Formula & Space group & System & Functional & Result \\
\hline
InCuAuCo & F$\bar{4}$3m & - & r²SCAN & net spin moment 0.42 Bohr magnetons per atom \\
ordered In$_{0.5}$AlGa$_{0.5}$O$_3$ & R3 & +3% equibiaxial strain in (0001), other strain components zero & BLYP+D3(BJ) & effective mass of electrons 0.28 m₀ \\